Computed values

[r2SCAN] Si-alloyed polar Pca2₁ Hf0.5Zr0.5O2 with Si on 3.12% of cation sites, fully relaxed Zr16Hf15SiO64 supercell, one special quasi-random structure (remark: not checked against measurements): lattice constant a = 5.259 Å, lattice constant b = 5.034 Å, lattice constant c = 5.077 Å
[r2SCAN] cubic (zinc blende) Al0.75Sc0.25N with 6.25 cation% substitutional Ca and compensating N vacancies (2.08% of N sites), fully relaxed Al33Sc12Ca3N47 supercell, one special quasi-random structure (remark: not checked against measurements): lattice constant a = 4.542 Å
[PBEsol] B3-type AlN with Er at 41.7% cation-site occupancy, fully relaxed Al28Er20N48 supercell, one special quasi-random structure (remark: not checked against measurements): lattice constant a = 4.702 Å
[r2SCAN] KNb4O6 [P4/mmm, tetragonal]: lattice constant a = 4.149 Å, lattice constant c = 8.244 Å [measured: a = 4.139, c = 8.254 Å (X-ray diffraction)]
[r2SCAN] layered hexagonal AlN co-doped with 12.5 cat% Ca and 12.5 cat% Hf, held flat, fully relaxed Al36Ca6Hf6N48 supercell, one special quasi-random structure (remark: not checked against measurements): lattice constant a = 3.430 Å, lattice constant c = 4.357 Å
[r2SCAN+rVV10] beryllium-doped TiO2 in the rutile phase (1 Be replacing Ti, 1 Be interstitial, 16-f.u. cell), lowest-energy config. found, stress = 0, SG C2/m, ideal rutile axes a ≤ b (remark: not checked against measurements; the rutile cell is partly reconstructed; the rutile cell can't hold a distortion that may lower it): lattice constant a = 4.559 Å, lattice constant b = 4.657 Å, lattice constant c = 2.932 Å, volume per formula unit = 31.13 Å³
[PBEsol] perovskite SrTiO3 with 1 Ti for Sr and 1 Sr vacancy in 4 formula units, lowest arrangement found, stress-free, space group P1, pseudocubic axes a ≤ b ≤ c (remark: not checked against measurements): lattice constant a = 3.729 Å, lattice constant b = 3.945 Å, lattice constant c = 4.066 Å, volume per formula unit = 59.57 Å³, mean bond angle at the anions that join octahedra = 157.1 degrees, largest deviation of a cell angle from 90° = 3.7 degrees
[LDA] gallium-doped wurtzite Al0.75Sc0.25N (16.7% of cation sites), (0001)-oriented film at -3% biaxial strain, single Al28Sc12Ga8N48 special quasirandom structure (remark: not checked against measurements): lattice constant a = 3.111 Å, lattice constant c = 5.150 Å